DFT (r2SCAN) predicts that O substituting for N in Zr8C5N3 (R-3m) (1 in 6) has an energy of substitution of -1.90 eV.
DFT (r2SCAN) gives Ni substituting for Zn (site 1 of 3) in EuZn11 (I41/amd) (1 in 22) an electronic DOS in a window of about ±0.4 eV centered on the Fermi energy of 0.712 states/eV per atom, a spin polarisation of the electronic states near the Fermi level of 66.01 %, a total magnetic moment per cell of 13.95 μB and a maximum site-projected spin moment of 6.842 μB.
DFT-PBEsol gives Zn substituting for Co in MnCo2Sn (Fm-3m) (1 in 16) an electronic DOS in a window of about ±0.4 eV centered on the Fermi energy of 0.476 states/eV per atom, a spin polarisation of the electronic states near the Fermi level of 35.31 % and a maximum site-projected spin moment of 3.156 μB.
DFT-PBEsol gives the RuRhCoAl (11-20) surface (P3m1, #156) (4.1-Å-thick slab) a surface energy σ of 2.58 J m-2.
DFT (r2SCAN) predicts that a Be<sub>Mg</sub> center in AlB2-type magnesium diboride (1 out of 24) has a lattice constant a of 3.064 Å, a c lattice constant of 3.514 Å, an average bond length at the dopant site (12 nearest neighbors) of 2.522 Å and an atomic volume change ΔΩ/Ω<sub>0</sub> of -0.163 %.
hybrid DFT (HSE06) gives the TlHfS<sub>2</sub>F (010) surface (P2<sub>1</sub>/m, #11) (3.6-Å-thick slab) a mean distance to the closest neighbouring atom of 2.305 Å, a distance between the top and bottom atomic planes of the slab of 2.647 Å and a shortest interatomic distance of 1.910 Å.
hybrid DFT (HSE06) gives the CuAlSSe (010) surface (Cc, #9) (3.8-Å-thick slab) a conduction band minimum below the vacuum level of 2.98 eV.
HSE06+BSE gives the MgBe<sub>2</sub>Se<sub>3</sub> (010) surface (Cc, #9) (5.8-Å-thick slab) a lowest direct exciton binding energy of 1.153 eV and a lowest dipole-allowed exciton energy of 2.762 eV.
DFT-PBEsol predicts that a Sn<sub>S</sub><sup>×</sup> center (next to 4 Ge and 2 Sn) in SnGe<sub>2</sub>STe<sub>2</sub> (Pm, #6) (supercell size: 24 atoms) has a calculated highest occupied to lowest unoccupied eigenvalue gap of 0.000 eV.
r²SCAN+SOC gives CaRh<sub>3</sub>Ga<sub>2</sub> (P6/mmm, #191) an electronic DOS in a window of about ±0.4 eV centered on the Fermi energy of 0.548 states/eV per atom.
hybrid DFT (HSE06) predicts that the (100) surface of MgSO4 (I-4) (13.1 Å film) has a calculated band gap of 6.64 eV.
hybrid DFT (HSE06) gives LiTiRhPb (F-43m, #216) a lattice constant a of 6.322 Å, a theoretical density of 9.594 g/cm³, a mean distance to the closest neighbouring atom of 2.737 Å and an average distance d<sub>avg</sub> from Ti to the 8 nearest atoms of 2.737 Å.
GAM predicts that a He<sub>i</sub><sup>×</sup> center in Ba<sub>3</sub>Au<sub>2</sub>Ge<sub>4</sub> (C2/m, #12) (supercell size: 27 atoms, reference: pure elements) (remark: doubtful: it includes the strain energy of another functional's geometry) has a formation energy E<sub>f</sub> of 0.79 eV.
DFT-PBEsol gives Ca<sub>2</sub>Pt<sub>2</sub>Sn (Immm, #71) a lowest zone-center optical phonon frequency (negative if imaginary) of 71.62 cm⁻¹.
DFT (LDA) predicts that Cu substituting for Ni in Mg2Ni3As (R-3m) (1 in 12) (remark: doubtful: it includes the strain energy of another functional's geometry) has an energy of substitution of 0.50 eV.
AM05 predicts that a Ru<sub>Fe</sub> center in MnFe<sub>3</sub> (P6<sub>3</sub>/mmc, #194) (1 out of 18) has an electronic DOS in a window of about ±0.4 eV centered on the Fermi energy of 1.183 states/eV per atom, a total magnetic moment per cell of 0.000 μB and a maximum site-projected spin moment of 0.001 μB.
SevenNet-0+D3(BJ) (machine-learned potential) gives a sheet of CaBi<sub>2</sub>S<sub>4</sub> (R-3m, #166) (1-layer slab) an E<sub>f</sub> of -0.95 eV/atom.
PBEsol+SOC gives Mg<sub>8</sub>PSe<sub>7</sub> (Immm, #71) (small pair separation) (remark: doubtful: it includes the strain energy of another functional's geometry) a pair binding energy (negative = bound) of -1.124 eV.
DFT (r2SCAN) gives a Lu<sub>Ag</sub> center in silver tetracyanoborate (AgBC<sub>4</sub>N<sub>4</sub>) (P-43m, #215) (1 out of 4) a total magnetic moment per cell of 2 μB.
DFT (LDA) predicts that ZrRuCoGa (F-43m, #216) has an electronic DOS in a window of about ±0.4 eV centered on the Fermi energy of 0.284 states/eV per atom.
DFT-PBEsol gives the (110) surface of yttrium hexaboride (YB<sub>6</sub>) (Pm-3m, #221) (14.4-Å-thick slab) a surface energy σ of 2.94 J m-2.
hybrid DFT (HSE06) gives Ga<sub>3</sub>Al<sub>2</sub>N<sub>2</sub>P<sub>3</sub> (Cm, #8) a calculated band gap of 0.88 eV.
r²SCAN+D4 predicts that a (11-20) film of ordered InP<sub>0.75</sub>As<sub>0.25</sub> (parent-cubic {110} orientation, with a thickness of about 10 Å) has a conduction band minimum below the vacuum level of 3.99 eV.
DFT (r2SCAN) predicts that a Se<sub>Cl</sub> center in a sheet of ZrBrCl (25% Se doping) has a total magnetic moment per cell of 1 μB and a maximum site-projected spin moment of 0.508 μB.